Simulation summary

r2SCAN+rVV10//rev-vdW-DF2 run on Al(CH₃)₂ on the N(CH₃)₂-modified Al₃Ta(110) slab (aluminum termination, initial N(CH₃)₂ surface density 3.6 per nm²), supercell area of 1.4 nm² (remark: the same calculation in rev-vdW-DF2 missed its lab check on clean surfaces; the layer rearranges into a higher form than its reference, and a lower one may exist) finished: formation energy with Al(s), CH₄(g) and H₂(g) as reference states = 0.77 eV, change in E_ads with respect to the pristine surface (positive = less strongly bound) = 0.04 eV